First-principles data

* Mn3Rh4PdAgIn3 (space group P21), (001) surface: PET-MAD, on structures that it relaxed and DFT didn't (remark: on (001), next to Mn and Pd) machine-learned force field (MLFF) energy of side-by-side H<sub>2</sub> dissociation products at MLFF-optimized geometries -1.31 eV
* Pd30Zn4As (space group Amm2), (100) surface: PET-MAD, on structures that it relaxed and DFT didn't (remark: on the first side of (100), next to Pd) machine-learned force field (MLFF) energy of side-by-side H<sub>2</sub> dissociation products at MLFF-optimized geometries -0.92 eV
* BaLa<sub>2</sub>MnO<sub>5</sub> (102) surface (space group I4/mcm, tetragonal): PET-MAD, on structures that it relaxed and DFT didn't (remark: on (102), next to Mn) machine-learned force field (MLFF) energy of side-by-side H<sub>2</sub> dissociation products at MLFF-optimized geometries -0.61 eV
* YbRhGaGe (space group Pnma), (001) surface: PET-MAD, on structures that it relaxed and DFT didn't (remark: on (001), nearest to Ga and Ge) machine-learned force field (MLFF) energy of side-by-side H<sub>2</sub> dissociation products at MLFF-optimized geometries -0.17 eV
* Y2Zr4C3N3 (space group P21/m), (001) surface: PET-MAD, on structures that it relaxed and DFT didn't (remark: on (001), nearest to N and Y) machine-learned force field (MLFF) energy of side-by-side H<sub>2</sub> dissociation products at MLFF-optimized geometries 0.31 eV
* C<sub>8</sub>Sc<sub>3</sub>Ta<sub>4</sub>Ti (01-12) surface (space group R-3m, rhombohedral): PET-MAD, on structures that it relaxed and DFT didn't (remark: on the ScTaC2 side of (01−12), next to C) machine-learned force field (MLFF) energy of side-by-side H<sub>2</sub> dissociation products at MLFF-optimized geometries -1.51 eV